When gaseous HfCl(OMe)2 (name: chlorodimethoxohafnium) is calculated with binary-encounter-Bethe (BEB) theory on Hartree-Fock orbitals with an ωB97M-V threshold (remark: not checked against measurements; Hartree-Fock's electronic state may differ from DFT's), the maximum of the total ionization cross section σ_ion(E) for electron collisions is 15.7 Å² and the electron energy at which the ionization cross section peaks is 78 eV.
We ran r2SCAN+rVV10 on the reaction Si-O + NH3 → Si-NH2 + H-O of one molecule with one Si-O bond in amorphous phosphosilicate with a 1:8 phosphorus-to-silicon atom ratio (represented by Si32P4O74) (attack at the Si of one SiO4 unit, 1.61 Å bond taken as typical, leaving O shared by 2 Si with a bridging angle of 156°) (remark: the glass is a bond-switching model; rough, as the saddle's unstable mode wasn't resolved; the attacked bond doesn't fully break; a higher saddle may lie on the way) and found that its ZPE of the transition state minus that of the free gas and the empty glass is 0.05 eV.
We ran PBEsol + non-self-consistent spin-orbit coupling on rescaled r2SCAN geometries on a free-standing 1.04 nm thick (100) film of RhAl (space group Pm-3m) (7 atomic layers, both faces Al-terminated) (remark: the relaxation wasn't fully converged; functionals differ widely on its moments; run without spin, though it may be magnetic) and found that its electronic density of states at the Fermi energy, N(EF) is 0.824 states/(eV atom).
When the reaction Rh(C2H4)2Cp(g) + 25/2 N2O(g) → Rh(s) + 2 C2H4(g) + 5 CO2(g) + 25/2 N2(g) + 5/2 H2O(g) is calculated with r2SCAN+rVV10//rev-vdW-DF2 (remark: this method missed its lab check, putting depositions too far uphill), the reaction energy without zero-point or thermal corrections is -30.88 eV, the free energy change of the reaction at 200 °C, 1 bar of each gas is -37.60 eV, the free energy change of the reaction at 300 °C, 1 bar of each gas is -38.88 eV and the free energy change of the reaction at 400 °C, 1 bar of each gas is -40.17 eV.